Simulation summary

When the cadmium-phosphorus pair (Cd_{Ga}–P_{N}) in wurtzite GaN [P6_3mc] (ground-state configuration in each charge state) is calculated with HSE06 (remark: not checked against measurements), the relaxation volume (charge 0) is 21.1 Å³, the slope of the formation energy with tensile biaxial strain in the (001) plane (charge 0) is -353 meV/%, the slope of the formation energy with tensile strain under uniaxial stress along [100] (charge 0, minimum over orientations) is -176 meV/% and the slope of the formation energy with tensile strain under uniaxial stress along [100] (charge 0, maximum over orientations) is -92 meV/%. When the hafnium-magnesium pair (Hf_{Al}–Mg_{Al}) in θ-Al2O3 (ground-state configuration in each charge state) is calculated with DD-r2SCAN (remark: not checked against measurements), the relaxation volume (charge +1, Fermi level at the valence band top) is 17.1 Å³ and the relaxation volume (charge +1, Fermi level at the conduction band bottom) is 24.3 Å³.